Q: What does DFT-PBEsol give for the band of the rock of SbH2 bonded to Si (one mode per cell) at the reacting site after the step SbH3(g) → SbH2* + H* (at two bonded surface atoms (bare Si and bare Si)) on Si(110) covered with hydrogen except at the reacting site (in-plane cell area of 1.3 nm²) (remark: not checked against measurements; the product may have lower forms; rough, from few k-points)?
A: The I_IR per cell (in-plane, x + y) is 16 km/mol.